r2SCAN+D3(BJ) run on monoclinic VSnSSe₃ in #8, fixed ZrSnSSe₃ cell finished: mean nearest-neighbor separation = 2.529 Å, average nearest-neighbor distance at the 6-coordinate V site = 2.542 Å
r²SCAN run on tetragonal Ga₂NAs in #115, shear strain of +4.5% between the [110] and [001] directions finished: mean nearest-neighbor separation = 2.155 Å, d_min(Ga–first shell) = 2.019 Å, maximum distance from Ga to its first-shell neighbors = 2.379 Å
r²SCAN run on Pb3Sn2SeTe4 in I4mm, -1.2% uniaxial strain along [100] (remark: doubtful: the cell may not be fully relaxed) finished: mean nearest-neighbor separation = 3.053 Å, d_min(Sn–first shell) = 2.841 Å, maximum distance from Sn to its first-shell neighbors = 3.417 Å
PBEsol run on tetragonal WMn₂Pt intermetallic in #123, +1.6% [110] uniaxial strain, lateral dimensions fixed finished: mean nearest-neighbor separation = 2.622 Å, d_min(Mn–first shell) = 2.622 Å, maximum distance from Mn to its first-shell neighbors = 2.729 Å
r²SCAN run on Pd9AlIn2 in Immm, +2.4% biaxial strain in the (001) plane, other dimensions held finished: mean nearest-neighbor separation = 2.722 Å, d_min(In–first shell) = 2.823 Å, maximum distance from In to its first-shell neighbors = 2.927 Å
PBEsol run on cubic chromium titanium cobalt silicide CrTiCoSi in #216, fixed CrMnCoSi cell finished: mean nearest-neighbor separation = 2.422 Å, average nearest-neighbor distance at the 8-coordinate Ti site = 2.422 Å
r²SCAN run on A15 Nb₃Ge in #223, +1.5% [110] uniaxial strain, lateral dimensions fixed finished: mean nearest-neighbor separation = 2.648 Å, maximum distance from Ge to its first-shell neighbors = 2.906 Å
HSE06 run on tetragonal W₂SO₅ in #99, +1.5% biaxial strain parallel to (110), zero out-of-plane strain finished: mean nearest-neighbor separation = 1.865 Å, maximum distance from W to its first-shell neighbors = 2.102 Å
HSE06 run on orthorhombic cadmium zinc selenide Cd₃ZnSe₄ in #38, shear strain of +3.6% between the [010] and [100] directions finished: mean nearest-neighbor separation = 2.567 Å, d_min(Se–first shell) = 2.497 Å, maximum distance from Se to its first-shell neighbors = 2.675 Å
r²SCAN run on B1 NaBr, shear strain of +2.25% between the [110] and [001] directions finished: mean nearest-neighbor separation = 2.974 Å, d_min(Na–first shell) = 2.974 Å, maximum distance from Na to its first-shell neighbors = 2.974 Å
r²SCAN run on tetragonal LaRh₂B₂O in #139, shear strain of +4.5% between the [110] and [001] directions finished: mean nearest-neighbor separation = 1.946 Å, d_min(O–first shell) = 1.538 Å, maximum distance from O to its first-shell neighbors = 1.538 Å
HSE06 run on monoclinic BaZrP₂O₈ in #12, fixed BaGeP₂O₈ cell finished: mean nearest-neighbor separation = 1.654 Å, average nearest-neighbor distance at the 6-coordinate Zr site = 2.044 Å
r²SCAN run on orthorhombic potassium niobium oxide KNbO₃ in #38, +1.6% biaxial strain parallel to (010), zero out-of-plane strain finished: mean nearest-neighbor separation = 2.082 Å, d_min(O–first shell) = 1.865 Å, maximum distance from O to its first-shell neighbors = 2.026 Å
r²SCAN run on CaC2-type BaO₂, shear strain of +2.4% between the [001] and [110] directions finished: mean nearest-neighbor separation = 1.883 Å, d_min(O–first shell) = 1.480 Å, maximum distance from O to its first-shell neighbors = 1.480 Å
r²SCAN run on hexagonal MoRh₅ intermetallic in #189, fixed MoPd₅ cell finished: mean nearest-neighbor separation = 2.743 Å, average nearest-neighbor distance at the 12-coordinate Rh site = 2.758 Å
r²SCAN run on rhombohedral yttrium nitride Y₃N₂ in #166, fixed Sc₃N₂ cell finished: mean nearest-neighbor separation = 2.251 Å, mean first-shell distance at the Y site = 2.275 Å